Computed values

compound & space group & theory & result \\
\hline
K₂Ag₂ThTe₄ & C2/m & HSE & calculated minimum direct energy gap 1.12 eV; calculated Eg^SOC 1.04 eV; calculated lowest direct energy gap with spin–orbit effects 1.04 eV \\
K2NaScAs2 & Ibam & HSE & calculated minimum direct energy gap 2.06 eV; calculated Eg^SOC 1.90 eV \\